HSE06-D3(BJ)//r2SCAN+rVV10 gives the reaction MoO2Cl2 → MoO2Cl* + Cl* (with one of the surface's O pulled off it and onto the Mo in the product's settled form) on fluorine-functionalized amorphous HfO$_{2}$ at a coverage of 6.7 F/nm² (slab cell with a surface area of 1.19 nm²) (remark: r2SCAN+rVV10 missed its lab check on barriers; includes a rearrangement of the surface; one patch of a glass that a learned potential made; the slab has a lower form) an activation barrier (from the adsorbed state) of 0.70 eV.

optB88-vdW//r2SCAN+rVV10 gives the reaction Ru(tmm)(CO)3 → Ru(tmm)(CO)2* + CO* (Ru(tmm)(CO)3 = tricarbonyl(trimethylenemethane)ruthenium) at a full inhibitor layer of pentanenitrile (bound by BuCN → C5H8N* + ½ H2; 2.8 per nm²) on clean TiN(100) (slab cell with a surface area of 1.78 nm²) (remark: not checked against measurements; from a constrained structure, not a true saddle; its electronic state is in doubt) an activation barrier (from the adsorbed state) of 1.42 eV.